Calculated properties

At the DFT (PBE) level, CuO (Fm-3m) (remark: doubtful: it includes the strain energy of another functional's geometry) shows an energy relative to the P42/mmc phase of 180.9 meV atom⁻¹.